| formula | space group | system | functional | net unpaired spin on all indium atoms combined [electrons] | net unpaired spin on all oxygen atoms combined [electrons] | net unpaired spin on all technetium atoms combined [electrons] |
|---|---|---|---|---|---|---|
| bixbyite In₂O₃ | Ia3̄ | Tc incorporated on the In sublattice (TcIn), +3 charge state, spin-1/2, at the In site with 6 O neighbors at an average distance of 2.19 Å, near-C2 symmetry | r²SCAN on HSE06 geometries | 0.03 | 0.21 | 0.76 |